First-principles data

Compound  Space group  Method  Near-Fermi-level density of states (DOS, window half-width ≈ 0.4 eV) [states/eV per atom]  Configurational energy (Imm2 ordering taken as zero) [meV/atom]
ZrTiAs2Se2  C2/m  r²SCAN  0.214  1.638